Simulation summary

RhPd₂Pt₃ (No. 123)
functional: r²SCAN
modulus of the Rh atomic spin moment with SO coupling: 0.93 μ_B
modulus of the Pd atomic spin moment with SO coupling: 0.21 μ_B
net spin magnetic moment including spin–orbit interaction: 2.10 μB per formula unit

CaInPuBr₆ (No. 163)
functional: r²SCAN+U
modulus of the Pu atomic spin moment with SO coupling: 4.65 μ_B
net spin magnetic moment including spin–orbit interaction: 4.86 μB per formula unit

NiCuAu₂ (No. 65)
functional: r²SCAN
modulus of the Ni atomic spin moment with SO coupling: 0.49 μ_B

NaLi2GdBi2 (P-3m1)
functional: r²SCAN
modulus of the Gd atomic spin moment with SO coupling: 7.07 μ_B

RbMnSn₂I₈ (No. 2)
functional: r²SCAN+U+rVV10
modulus of the Mn atomic spin moment with SO coupling: 4.52 μ_B

Rb2CrNpS4 (P2/m)
functional: r²SCAN+rVV10
modulus of the Cr atomic spin moment with SO coupling: 3.10 μ_B
modulus of the Np atomic spin moment with SO coupling: 3.30 μ_B
net spin magnetic moment including spin–orbit interaction: 6.86 μB per formula unit

KPuSnF₆ (No. 143)
functional: r²SCAN
modulus of the Pu atomic spin moment with SO coupling: 4.32 μ_B

GdMnTeO₆ (No. 15)
functional: r²SCAN+U
modulus of the Gd atomic spin moment with SO coupling: 6.84 μ_B
modulus of the Mn atomic spin moment with SO coupling: 3.36 μ_B
net spin magnetic moment including spin–orbit interaction: 10.97 μB per formula unit

UCo₄B₄ (No. 137)
functional: r²SCAN
modulus of the U atomic spin moment with SO coupling: 1.27 μ_B
net spin magnetic moment including spin–orbit interaction: 1.35 μB per formula unit

Cs₂Cu₃SnF₁₂ (No. 14)
functional: r²SCAN
modulus of the Cu atomic spin moment with SO coupling: 0.75 μ_B

Rb₂TcI₅Br (No. 107)
functional: r²SCAN+rVV10
modulus of the Tc atomic spin moment with SO coupling: 2.21 μ_B

gold(II) sulfate (AuSO₄) (No. 15)
functional: r²SCAN
modulus of the Au atomic spin moment with SO coupling: 0.51 μ_B

Ca₂Ta₂O₆F (No. 227)
functional: r²SCAN
modulus of the Ta atomic spin moment with SO coupling: 0.16 μ_B
net spin magnetic moment including spin–orbit interaction: 0.94 μB per formula unit

Mn₄ZnSnC₂ (No. 187)
functional: r²SCAN
modulus of the Mn atomic spin moment with SO coupling: 2.61 μ_B
modulus of the C atomic spin moment with SO coupling: 0.31 μ_B

SrAg₂AuBr₈ (No. 10)
functional: r²SCAN+rVV10
modulus of the Ag atomic spin moment with SO coupling: 0.15 μ_B
net spin magnetic moment including spin–orbit interaction: 0.99 μB per formula unit

HfMn₂Ni₉ (No. 123)
functional: r²SCAN
modulus of the Mn atomic spin moment with SO coupling: 3.62 μ_B
net spin magnetic moment including spin–orbit interaction: 11.40 μB per formula unit